First-principles data

## NbV2TiO8 [Pmmm], -0.8% uniaxial strain along [100]
LDA results
near-Fermi-level density of states (DOS, window half-width ≈ 0.4 eV): 0.513 states/eV per atom
spin polarisation near the Fermi level: 67.63 %
largest local spin magnetic moment μ_spin: 1.178 μB